Calculated properties

PET-OMAD-S (machine-learned potential) gives the Al1 O3 Y1 (11-20) surface (space group R-3c) (d_slab = 10.5 Å) an E_surf of 1.38 J m⁻².
EAM (force field) predicts that TiPtNiAl3 (space group Amm2) (remark: doubtful: it relaxed to a cell whose proportions differ from the given one's by over 8%) has a Voigt–Reuss–Hill shear modulus of 41.17 GPa, an E_VRH of 111.8 GPa, a ν (Hill average) of 0.358, a longitudinal wave velocity of the polycrystalline aggregate of 5.170 km s⁻¹, a transverse wave speed c_T in a polycrystalline solid of 2.431 km s⁻¹ and an elastic-constant Debye temperature T_D of 328.9 K.
PBE+D3(BJ) predicts that the Al2 As1 B1 P2 (100) surface (space group Imm2) (d_slab = 3.7 Å) (remark: doubtful: it includes the strain energy of another functional's geometry) has an E_surf of 0.93 J m⁻².
PET-MAD-S 1.6 (machine-learned potential) predicts that Al1 Sb1 Zr2 (space group Pmn21) has a formation energy from the elements of -0.65 eV atom⁻¹.
PBEsol predicts that Al4 Ta1 Ti1 (space group Amm2) has an electronic density of states near the Fermi level (within about 0.2 eV) of 0.425 states/eV per atom.
PBE gives neutral Mo on the Re site in Mo1 O9 Re2 (space group Cmmm) (vs. pure elements, 24 atoms/cell) (remark: doubtful) a ΔE_f of -1.65 eV.
PET-MAD-S 1.6+D3(BJ) (machine-learned potential) predicts that a free-standing 2D crystal of Mo1 S1 Se1 (space group Pm) (1L) has a cleavage energy E_cl of 0.45 J m⁻².
GLLB-SC predicts that ordered BiSI0.75Cl0.25 (space group Pm) has a m_e* of 0.46 m0.
PBE gives CuAu-ordered Al0.5Ga0.5N (space group P-4m2) (remark: doubtful: it includes the strain energy of another functional's geometry) an alloy formation enthalpy from the F-43m parent compounds GaN and AlN of 1.994 meV/atom.
LDA gives PtPdSi2 (space group Pmn21) an electronic density of states near the Fermi level (within about 0.4 eV) of 0.266 states/eV per atom.
PBE predicts that the Fe1 Ni1 Si4 (11-20) surface (space group R-3m) (d_slab = 7.6 Å) (remark: doubtful) has an E_surf of 1.52 J m⁻².
PET-MAD-S 1.6 (machine-learned potential) predicts that a free-standing 2D crystal of ordered GeTe0.25Se0.75 (remark: doubtful: it relaxed to a cell whose proportions differ from the given one's by over 8%) has a formation energy from the elements of -0.08 eV atom⁻¹.